Simulation summary

When Pd$_3$PtSi$_8$ (space group Pm$\bar{3}$m, cubic) is calculated with HSE06 hybrid DFT, the calculated VBM–CBM gap is 0.00 eV.

We ran WC on Rb2GaAlO4 (space group I-4) and found that its direction-averaged hole mass m$_h$ (harmonic mean) is 2.314 mₑ.

When Rb$_2$TlInTe$_2$ (space group Pm, monoclinic) is calculated with DFT (PBEsol), the average volume per atom is 40.5 Å^3/atom.

We ran r2SCAN meta-GGA on In$_2$GaAlSb$_4$ (space group Pm, monoclinic) and found that its formation energy per atom is -0.23 eV/atom.

We ran DFT (PBEsol) on Ca$_2$OTe (space group I$\bar{4}$2d, tetragonal) and found that its minimum optical phonon frequency ω$_{min}$ at the Γ point (imaginary modes negative) is 71.84 cm^-1.

We ran PET-OMat-S (machine-learned potential) on TiRuNiAl (space group F$\bar{4}$3m, cubic) and found that its minimum optical phonon frequency ω$_{min}$ at the Γ point (imaginary modes negative) is 187.8 cm^-1.

We ran AM05 on CsKH$_2$ (space group R3m, rhombohedral) and found that its direction-averaged hole mass m$_h$ (harmonic mean) is 0.856 mₑ.

We ran mBEEF on NbMoAs2 (space group P3m1) (remark: doubtful: it includes the strain energy of another functional's geometry) and found that its formation energy per atom is -0.47 eV/atom.

We ran HSE06 hybrid DFT on HfFe$_4$Pd (space group F$\bar{4}$3m, cubic) (+2.25% shear deformation between [110] and [001]) and found that its calculated VBM–CBM gap is 0.00 eV.

When VNi$_2$ (space group Cmcm, orthorhombic) is calculated with HSE06 hybrid DFT, the net magnetization is 0.44 μB/atom.

When LaRuGe$_3$ (space group I4mm, tetragonal) is calculated with r2SCAN meta-GGA, the density of states N(E) averaged over approximately E$_F$ ± 0.2 eV is 0.376 states/eV per atom, the Drude plasma energy ħω_p averaged over directions is 3.983 eV, the free-carrier plasma energy in the ab plane is 3.475 eV, the Drude plasma frequency for light polarized along c is 4.842 eV, the direction-averaged resistivity scaling figure of merit (ρ$_{0λ}$) is 18.31 10⁻¹⁶ Ω m² and the in-plane ρ$_0$ × λ (⊥ c) is 23.71 10⁻¹⁶ Ω m².

We ran r2SCAN+SOC on Pd5Ge (space group C2/m) and found that its density of states N(E) averaged over approximately E$_F$ ± 0.2 eV is 0.554 states/eV per atom.

When WReS$_3$Te (space group P3m1, trigonal) (+1.12% shear deformation between [0001] and [1$\bar{1}$00]) is calculated with r2SCAN+D3(BJ) (remark: without LO-TO splitting), the maximum zone-center phonon frequency (no LO-TO splitting) is 433 cm^-1.

When RbTlO$_2$ (space group R3m, rhombohedral) is calculated with PET-OMAD-S (machine-learned potential), the elastic constant C$_{44}$ is 17.25 GPa, the Voigt-Reuss-Hill Poisson ratio ν$_{VRH}$ is 0.348, the v$_L$ (polycrystal) is 3.710 km/s, the aggregate shear-wave velocity V$_S$ is 1.791 km/s and the θ$_D$^el is 234.3 K.

When KNaTa$_2$O$_6$ (space group Fm$\bar{3}$m, cubic) (-1.5% biaxial strain parallel to (001)) is calculated with HSE06 hybrid DFT, the density is 7.100 g/cm³, the mean nearest-neighbour distance is 2.123 angstrom, the shortest Ta–neighbor distance in the first coordination shell is 1.953 angstrom, the maximum first-shell bond length around tantalum is 1.993 angstrom and the out-of-plane strain normal to (001) is 0.544 %.

We ran HSE06+BSE on GaCl$_2$I (space group P$\bar{1}$, triclinic) and found that its electron–hole binding energy of the lowest direct excitonic state is 1.884 eV, its lowest dipole-allowed exciton energy is 3.446 eV and its n(589 nm) with excitonic effects is 1.947.

When Sr$_2$ZnAs$_2$ (space group P3m1, trigonal) is calculated with DFT (PBEsol), the average volume per atom is 28.7 Å^3/atom.

We ran OFR2 on PtAg$_3$ (space group Pm$\bar{3}$m, cubic) (remark: doubtful) and found that its density of states N(E) averaged over approximately E$_F$ ± 0.2 eV is 0.277 states/eV per atom.

We ran DD-RSH-CAM on BaC$_2$N$_2$Se$_2$ (space group C2/c, monoclinic) and found that its calculated VBM–CBM gap is 5.94 eV.

When Ba2SiS4 (space group Ama2) is calculated with r2SCAN+D3(BJ), the minimum optical phonon frequency ω$_{min}$ at the Γ point (imaginary modes negative) is 41.12 cm^-1, the relative permittivity ε$_r$ (electronic contribution, averaged over directions) is 4.378 and the polarization-averaged long-wavelength refractive index is 2.092.

When SrNiAuAg (space group R3m) is calculated with DFT (PBEsol), the bulk modulus is 57 GPa.

When HgZn$_3$Te$_4$ (space group Pmm2, orthorhombic) is calculated with optB88-vdW (remark: doubtful: it includes the strain energy of another functional's geometry), the formation energy per atom is -0.34 eV/atom.

When Hf$_3$STe$_5$ (space group R3, rhombohedral) is calculated with rVV10, the average volume per atom is 30.3 Å^3/atom.

We ran RPA@r2SCAN on SrSnF6 (space group R-3m) and found that its formation energy per atom is -3.23 eV/atom.